Simulation summary

[PBE+D3(BJ)] HfSSe (P3m1), ultrathin sheet, 3 layers thick: electron affinity χ = 5.07 eV
[PBE+D3(BJ)] ZrPtSe4 (P2/m), sheet, 3 layers (remark: doubtful: the cells may differ in a second way, such as a distortion that only some of them made, so their differences needn't come from the stated change): electron affinity χ = 4.83 eV
[DFT-PBE] Mg3Zn2O5 (C2/m), (100) surface, 12.8 Å film: electron affinity χ = 3.67 eV
[PBE0@PBE] As3GeP3Si5, ultrathin sheet: electron affinity χ = 3.25 eV